| compound | symmetry | functional | result |
|---|---|---|---|
| Rb4TlAc3O8 | R-3m | r2SCAN | hull distance 52 meV atom⁻¹; cohesion energy 4.69 eV atom⁻¹; mass per unit volume 6.92 g cm⁻³; formation energy with SOC -2.282 eV atom⁻¹ |
| orthorhombic Ba4Cu3Al | Pmm2, #25 | r2SCAN | imaginary part of the interband dielectric function at 0.5 eV 49; imaginary part of the interband dielectric function at 0.75 eV 28; imaginary part of the interband dielectric function at 1 eV 19; imaginary part of the interband dielectric function at 1.25 eV 16; imaginary part of the interband dielectric function at 1.5 eV 16; imaginary part of the interband dielectric function at 2 eV 14 |